Calculated properties

## orthorhombic Au-In compound AuIn4 in No. 68, -1% isotropic strain within the (010) plane
r2SCAN meta-GGA results
density of states within about 0.2 eV of the Fermi level: 0.383 states/eV per atom
mean in-plane stress, positive in tension: -0.556 GPa

## hexagonal Ir-Al compound IrAl3 in No. 187
r2SCAN+rVV10 results
density of states within about 0.2 eV of the Fermi level: 0.396 states/eV per atom
shear modulus (Hill average): 44.75 GPa
Young's modulus (Hill average): 120.7 GPa
energy relative to the Pmm2 structure: 186.3 meV/atom
Poisson's ratio (Hill average): 0.348
longitudinal speed of sound in a polycrystal: 5.050 km/s

## orthorhombic zirconium titanium silicide ZrTi3Si4 in No. 47
r2SCAN meta-GGA results
density of states within about 0.2 eV of the Fermi level: 0.525 states/eV per atom

## Sn2PbSi5 in Cmm2
DFT (PBE) results
density of states within about 0.2 eV of the Fermi level: 0.076 states/eV per atom